Q: What does optB86b-vdW give for A15 Cr3Pt?
A: The density of states N(E) averaged over approximately EF ± 0.4 eV is 1.390 states/eV per atom.

Q: What does r²SCAN give for PtRuV2 [Pmmm] (superlattice period 3 + 3)?
A: The density of states N(E) averaged over approximately EF ± 0.4 eV is 1.076 states/eV per atom.

Task: estimate the vdW-DF-cx result for BiSbSc2 [P3m1] (superlattice period 4 + 4) (remark: doubtful: differences from other cells or methods may come from unequal k-meshes, smearings or other settings).
Answer: density of states N(E) averaged over approximately EF ± 0.4 eV 0.273 states/eV per atom

Task: estimate the WC result for LuY [P-6m2] (superlattice period 1 + 1).
Answer: density of states N(E) averaged over approximately EF ± 0.4 eV 1.641 states/eV per atom